Computed values

| Formula | Symmetry | Theory | Result |
|---|---|---|---|
| Li2PdIn intermetallic | F-43m | DFT (r2SCAN) | ΔE_f -0.52 eV per atom |
| Li2AlBO4 | Pmn21 | DFT (r2SCAN) | net magnetic moment μ 0.00 Bohr magnetons per atom |
| potassium gold telluride KAuTe | P63/mmc | HSE06+D3 | computed minimum direct energy gap 0.14 eV; crystal density 7.03 g/cm³ |
| osmium gallium germanide Os3Ga2Ge3 | P-1 | DFT (r2SCAN) | ΔE_f -0.08 eV per atom |